First-principles data

r2SCAN run on Zn2SnGeO6 (R3), +3% biaxial strain in the (0001) plane finished: E_strained − E_unstrained = 23.51 meV per atom, direction-averaged in-plane stress σip (positive for tension) = 11.81 GPa
PET-OMat-S (machine-learned potential) run on lanthanum lutetium oxide (P3m1), uniaxially strained by +1.5% along [11-20], zero transverse strain finished: E_strained − E_unstrained = 2.021 meV per atom, uniaxial tensile stress (negative in compression) = 2.935 GPa
MACE-MPA-0 (machine-learned potential) run on CoAg3 (P-6m2), biaxial ε∥ = +2%, (0001) plane finished: E_strained − E_unstrained = 7.771 meV per atom, direction-averaged in-plane stress σip (positive for tension) = 3.565 GPa
revPBE run on barium metatitanate (Amm2), biaxial ε∥ = +1.2%, (100) plane finished: E_strained − E_unstrained = 1.112 meV per atom, direction-averaged in-plane stress σip (positive for tension) = 0.956 GPa
PET-MAD-S 1.6 (machine-learned potential) run on TaWMoN3 (P3m1), biaxial ε∥ = +2%, (0001) plane finished: E_strained − E_unstrained = 14.39 meV per atom, direction-averaged in-plane stress σip (positive for tension) = 11.04 GPa
PBEsol run on CuIn2Sn2 (C2/c), biaxial ε∥ = -1%, (100) plane (remark: doubtful) finished: E_strained − E_unstrained = 1.758 meV per atom
CHGNet 0.3.0 (machine-learned potential) run on ordered Ge0.25Si0.75 (P3m1), biaxial ε∥ = -1.5%, (0001) plane finished: E_strained − E_unstrained = 3.613 meV per atom, direction-averaged in-plane stress σip (positive for tension) = -1.945 GPa
PW91 run on ordered Sn0.125Ge0.125Si0.75 (P-42m), +1.5% strain applied along the [110] axis finished: E_strained − E_unstrained = 2.044 meV per atom, uniaxial tensile stress (negative in compression) = 1.937 GPa
LDA run on zinc-blende indium monophosphide (F-43m), biaxial ε∥ = -3%, (001) plane finished: E_strained − E_unstrained = 14.02 meV per atom, direction-averaged in-plane stress σip (positive for tension) = -3.099 GPa
PBE run on In3GaO6 (R3), +2.25% shear strain between [0001] and [11-20] finished: E_strained − E_unstrained = 1.135 meV per atom, shear stress = 1.298 GPa
PET-OMat-S (machine-learned potential) run on SnGeSi2O8 (P1), -1.5% biaxial strain in the (001) plane finished: E_strained − E_unstrained = 1.429 meV per atom, direction-averaged in-plane stress σip (positive for tension) = -0.889 GPa
PET-MAD-S 1.6 (machine-learned potential) run on Mg6ZnO7 (R-3m), biaxial ε∥ = -1.5%, (10-10) plane finished: E_strained − E_unstrained = 5.156 meV per atom, direction-averaged in-plane stress σip (positive for tension) = -6.064 GPa
PBE run on ZB gallium monoarsenide, biaxial ε∥ = -2%, (001) plane finished: E_strained − E_unstrained = 6.731 meV per atom, direction-averaged in-plane stress σip (positive for tension) = -2.277 GPa
PET-OMat-S (machine-learned potential) run on ordered MnHg0.5Cd0.5 (Fm-3m), -2.4% strain applied along the [111] axis finished: E_strained − E_unstrained = 4.872 meV per atom, uniaxial tensile stress (negative in compression) = -3.713 GPa
MACE-MPA-0 (machine-learned potential) run on W3Ag (P2/m), biaxial ε∥ = +0.5%, (001) plane finished: E_strained − E_unstrained = 0.894 meV per atom, direction-averaged in-plane stress σip (positive for tension) = 1.765 GPa
PET-OMat-S (machine-learned potential) run on Ag2PbGeTe4 (Ama2), biaxial ε∥ = -0.8%, (001) plane finished: E_strained − E_unstrained = 0.500 meV per atom, direction-averaged in-plane stress σip (positive for tension) = -0.309 GPa
MACE-MPA-0 (machine-learned potential) run on MgZn4O5 (R3m), +1% biaxial strain in the (10-10) plane finished: E_strained − E_unstrained = 1.449 meV per atom, direction-averaged in-plane stress σip (positive for tension) = 1.861 GPa
PET-OMat-S (machine-learned potential) run on Sn2GeSi (P-4m2), -1% biaxial strain in the (001) plane finished: E_strained − E_unstrained = 1.513 meV per atom, direction-averaged in-plane stress σip (positive for tension) = -0.847 GPa
PBE run on K4ZnP2 (R-3m), biaxial ε∥ = +0.5%, (0001) plane finished: E_strained − E_unstrained = 0.277 meV per atom, direction-averaged in-plane stress σip (positive for tension) = 0.251 GPa
Tersoff (force field) run on alpha-quartz silicon(IV) oxide, biaxial ε∥ = -1.5%, (0001) plane finished: E_strained − E_unstrained = 2.040 meV per atom, direction-averaged in-plane stress σip (positive for tension) = -1.593 GPa
GFN1-xTB (tight binding) run on SnSi2Ge3 (P3m1), (0001) plane strained biaxially by +3%, remaining dimensions unchanged finished: E_strained − E_unstrained = 19.31 meV per atom, direction-averaged in-plane stress σip (positive for tension) = 3.819 GPa
PBE run on Pt5NiGe2Si2 (Cm), (001) plane strained biaxially by -3%, remaining dimensions unchanged (remark: doubtful: it includes the strain energy of another functional's geometry) finished: E_strained − E_unstrained = 111.3 meV per atom
rigid-ion Morse (force field) run on Zn4GeSiO8 (I-4), +4.5% strain applied along the [100] axis finished: E_strained − E_unstrained = 4.879 meV per atom, uniaxial tensile stress (negative in compression) = 3.134 GPa
PBE run on rock-salt hafnium(III) nitride (Fm-3m), biaxial ε∥ = +1.2%, (111) plane (remark: doubtful) finished: E_strained − E_unstrained = 4.346 meV per atom
PBEsol run on La3Ag3Si2Ge (P-6), biaxial ε∥ = -1%, (0001) plane finished: E_strained − E_unstrained = 1.694 meV per atom, direction-averaged in-plane stress σip (positive for tension) = -1.091 GPa
PBEsol run on TlGaPAs (Pmm2), +1% strain applied along the [001] axis finished: E_strained − E_unstrained = 0.444 meV per atom, uniaxial tensile stress (negative in compression) = 0.608 GPa
PBEsol run on BaSrHfTiO6 (Pmmm), -1% strain applied along the [001] axis finished: E_strained − E_unstrained = 1.128 meV per atom, uniaxial tensile stress (negative in compression) = -2.730 GPa
PBEsol run on Bi3Sb5 (R3m), biaxial ε∥ = -0.75%, (0001) plane finished: E_strained − E_unstrained = 1.046 meV per atom, direction-averaged in-plane stress σip (positive for tension) = -0.698 GPa
PET-OMat-S (machine-learned potential) run on CoPt2Cu2 (R3m), -3% strain applied along the [11-20] axis finished: E_strained − E_unstrained = 10.67 meV per atom, uniaxial tensile stress (negative in compression) = -9.024 GPa
GFN1-xTB (tight binding) run on Co3NiSi8 (I4/mmm), +1.5% uniaxial strain along [110], other dimensions held finished: E_strained − E_unstrained = 1.972 meV per atom, uniaxial tensile stress (negative in compression) = 2.901 GPa
PBE run on SnGe3 (P-3m1), +4.5% biaxial strain in the (0001) plane finished: E_strained − E_unstrained = 37.23 meV per atom, direction-averaged in-plane stress σip (positive for tension) = 4.485 GPa
rigid-ion Morse (force field) run on Al2SiO5 (Pnnm), -1.5% biaxial strain in the (001) plane finished: E_strained − E_unstrained = 3.794 meV per atom, direction-averaged in-plane stress σip (positive for tension) = -3.908 GPa